First-principles data

According to ωB97M-V//PBE0-D3(BJ), the gas-phase reaction Hf(NMe2)3(SH) → Hf(NMe2)3 + SH (remark: not checked against measurements) has a BDE at 298 K of 427.4 kJ mol⁻¹, a ΔGr at 298 K and 1 bar of 385 kJ mol⁻¹, a ΔGr at 500 K and 1 bar of 354 kJ mol⁻¹ and a ΔGr at 700 K and 1 bar of 324 kJ mol⁻¹. At the rev-vdW-DF2 level, the reaction CH3CH2CHC* → CH3CHCHC* + H* on Ni/Si-terminated NiSi(010) (axes b < a < c) (remark: not checked against measurements) shows a reaction energy relative to isolated adsorbed species, without coadsorbate interactions of -0.24 eV. At the harmonic transition-state theory on RPBE//rev-vdW-DF2 level, the reaction Ir(EtCp)(cod)* + O* → Ir(EtCp)* + cyclo[CH(O)CH2CH2CHCHCH2CH2CH]* on Ir(111) (cod: 1,5-cyclooctadiene) (remark: the path may rise further; only an estimate, as no saddle converged) shows a log10 of the forward rate constant in site⁻¹ s⁻¹ at 200 °C and unit coverages of 3.5, a log10 of the forward rate constant in site⁻¹ s⁻¹ at 300 °C and unit coverages of 4.9, a log10 of the forward rate constant in site⁻¹ s⁻¹ at 400 °C and unit coverages of 5.9 and a lg(k_rev/s⁻¹) at 300 °C, site-normalised, unit coverages of -1.1. According to r2SCAN+rVV10, (cyclopentadienyl)tris(dimethylamido)hafnium adsorbed on a full inhibitor layer of HCOOH (bound by HCOOH + OH* → CHO2* + H2O; 4.1 per nm²), less one molecule per cell, on a-SiO2 slab with 4.1 surface OH per nm² (1.45 nm² cell) (remark: not checked against measurements; one patch of a glass that a learned potential made; the slab has a lower form) has an E_ads of the molecule (negative = bound) of -1.06 eV. At the r2SCAN meta-GGA level, an O atom (bonded to 1 Ga and 3 Zn; 3.43 Å from the defect) at interstitial H (charge -1; as H on metal; nearest metals Zn at 1.7 Å, Zn at 1.8 Å, In at 2.2 Å, Zn at 2.5 Å and In at 3.2 Å) in amorphous InGaZnO4 (a-InGaZnO4) (remark: not checked against measurements; a learned potential made the glass; usually not the lowest form at this charge; without the cell's charged background, about 0.2 eV higher per unit of positive charge; with the core hole its sign may differ) shows an initial-state O 1s core-level shift (CLS) from the mean O binding energy in the defect-free film of 0.11 eV and an initial-state chemical shift of the O 1s XPS binding energy from the same atom's defect-free value of -0.09 eV. At the r2SCAN+rVV10//rev-vdW-DF2 level, SiH adsorbed on Ni(111) (0.85 nm² cell) (remark: not checked against measurements; lies above a mixture of thinner and denser layers in rev-vdW-DF2) shows a ΔEf per adsorbate at 10.6 nm^-2 vs. SiH4(g) and H2(g), mean of -1.20 eV. According to r2SCAN with a full core hole, an O atom (neighbours Ga at 1.88 Å (which has 4 O), Zn at 2.03 Å (4 O), Zn at 2.05 Å (4 O); 3.58 Å from the defect) at an O vacancy (charge +2; the missing O was bonded to 1 In and 2 Ga; nearest metals In at 1.8 Å, Ga at 2.1 Å, Ga at 2.9 Å, Zn at 3.2 Å and Ga at 3.3 Å) in amorphous 1:2:1 indium-gallium-zinc oxide (1 eV broadening, energy scale calibrated to ZnO's measured peak) (remark: not checked against measurements; a learned potential made the glass) has an O K-edge σ_abs at peak 1 of 3 of 1.70 Mb, a peak absorption cross section at the oxygen K edge (2nd peak out of 3) of 0.72 Mb and an O K-edge absorption cross section at the 3rd of 3 peaks of 0.47 Mb. At the r2SCAN+rVV10 level, an anatase TiO2 supercell of 8 formula units with 4 Ti replaced by In and 2 O vacancies (lowest arrangement found, stress-free, space group C2/m) (remark: not checked against measurements; the anatase cell is partly reconstructed) shows an O contribution to the valence band maximum of 0.91, an In contribution to the valence band maximum of 0.06, a fractional contribution of indium to the conduction band edge of 0.43, a fractional contribution of titanium to the conduction band edge of 0.30 and a fractional contribution of oxygen to the conduction band edge of 0.27. At the scalar-relativistic MP2 level, an isolated C⁰–La⁰ atom pair (lowest electronic state found, relative to the separate atoms) (remark: not checked against measurements) shows a V(r = 0.5 Å) of 690.5 eV, a V(r = 0.6 Å) of 393.5 eV, a V(r = 0.7 Å) of 238.0 eV, a V(r = 0.8 Å) of 149.5 eV, a V(r = 0.9 Å) of 93.66 eV and a V(r = 1 Å) of 57.11 eV. At the HSE06 + Boltzmann transport with a constant mean free path level, Al9Ni2Sr (space group P6/mmm, no. 191) (r2SCAN structure) (remark: not checked against measurements) shows an orbital contribution to the transverse MR ratio (3-axis avg., B·λ = 100 T·nm) of 1.8 %, an orbital contribution to the transverse MR ratio (3-axis avg., B·λ = 1000 T·nm) of 55 %, an orbital Δρ/ρ (B ∥ I, three-axis average, Bℓ = 100 T nm) of 0.67 % and an orbital Δρ/ρ (B ∥ I, three-axis average, Bℓ = 1000 T nm) of 15 %. According to DFT (PBEsol), Cu on Ni's site in Ni2Al3 (space group P-3m1) (remark: not checked against measurements) has a formation energy relative to the most stable Cu site in the extreme Ni-rich limit, where a native defect has zero formation energy of 0.13 eV, a formation energy relative to the most stable Cu site in the extreme Al-rich limit, where a native defect has zero formation energy of 0.00 eV and an E_f − E_f,min for Cu sites at mid-range chemical potentials of 0.00 eV. At the LDA on PBEsol geometries level, randomly distributed O_N substitutional defects in titanium nitride (space group Fm-3m, no. 225) (2.9 per 100 lattice sites, or 6% of the N sites) shows a DOS at EF of 0.39 states/(eV atom).